When an O atom (bonded to 1 In and 2 Ga; to 1 In, 2 Ga and 1 Zn without the defect; 3.81 Å from the defect) at interstitial H (charge -1; as a hydroxyl; nearest metals Ga at 2.4 Å, Ga at 2.4 Å, Zn at 2.5 Å, In at 3.1 Å and In at 3.2 Å) in amorphous InGaZnO₄ cooled from the melt at 3 K/ps is calculated with DFT-r2SCAN (remark: not checked against measurements; a learned potential made the glass; metals trap two of the electrons, and in HSE06 such forms are almost never as stable as charge +1; includes a lasting rearrangement of the glass; without the cell's charged background, about 0.2 eV higher per unit of positive charge; with the core hole its sign may differ), the initial-state O 1s binding-energy shift (relative to its element's mean in the defect-free film) is 0.52 eV and the initial-state O 1s binding-energy shift (relative to the same atom without the defect) is 0.40 eV.